Calculated properties

Task: estimate the r²SCAN result for an O atom (bonded to 1 In and 2 Ga; 3.07 Å from the defect) at an O vacancy with one H 3.9 Å away (charge -1; as H on metal; the missing O was bonded to 1 In, 2 Ga and 1 Zn; the metals nearest to the vacant site are Zn at 1.5 Å, Ga at 1.8 Å, Ga at 2.1 Å, Zn at 2.6 Å and In at 3.6 Å) in amorphous In-Ga-Zn-O (In:Ga:Zn = 2:3:1) (remark: such values missed their lab check; a learned potential made the glass; metals trap two of the electrons, and in HSE06 such forms are almost never as stable as charge +1).
Answer: ¹⁷O C_Q 5.33 MHz and electric-field-gradient (EFG) asymmetry η 0.82